ωB97X-D3(BJ) run on gaseous InMe(OH)2⁺, doublet, cation of: dihydroxo(methyl)indium finished: internuclear separation R(In–C) = 2.085 Å, distance from central In to ligand O = 2.048 Å, θ_C-In-O = 147 deg, O–In–O interatomic angle = 66 deg
ωB97X-D3(BJ) run on gaseous InMe2(NMe3)⁻, singlet, anion of: dimethyl(trimethylamine)indium finished: distance from central In to ligand C = 2.309 Å, internuclear separation R(In–N) = 2.811 Å, C–In–C interatomic angle = 96 deg, θ_C-In-N = 85 deg
PBE0-D3(BJ) run on gaseous InMe2(NHiPr) finished: r(In-C) between the central atom and the ligand = 2.151 Å, r(In-N) between the central atom and the ligand = 2.027 Å, intrinsic atomic orbital charge on the central In = 0.99 e, net Bader charge on the In center = 1.33 e
ωB97X-D3(BJ) run on gaseous InMeI2, name: diiodo(methyl)indium finished: internuclear separation R(In–C) = 2.126 Å, distance from central In to ligand I = 2.616 Å, θ_C-In-I = 123 deg, I–In–I interatomic angle = 114 deg
PBE0-D3(BJ) run on gaseous [InMe2(OiPr)]2 finished: r(In-C) between the central atom and the ligand = 2.147 Å, r(In-O) between the central atom and the ligand = 2.174 Å, intrinsic atomic orbital charge on the central In = 1.05 e, net Bader charge on the In center = 1.47 e, M–M distance, where M is the central atom = 3.359 Å
PBE0-D3(BJ) run on gaseous InMe2(NHEt) finished: r(In-C) between the central atom and the ligand = 2.150 Å, r(In-N) between the central atom and the ligand = 2.029 Å, intrinsic atomic orbital charge on the central In = 0.99 e, net Bader charge on the In center = 1.33 e
PBE0-D3(BJ) run on gaseous In(tBu)Cl2 finished: r(In-C) between the central atom and the ligand = 2.181 Å, r(In-Cl) between the central atom and the ligand = 2.334 Å, intrinsic atomic orbital charge on the central In = 0.92 e, net Bader charge on the In center = 1.40 e
ωB97X-D3(BJ) run on gaseous In(tBu)2, name: bis(tert-butyl)indium finished: distance from central In to ligand C = 2.230 Å, C–In–C interatomic angle = 118 deg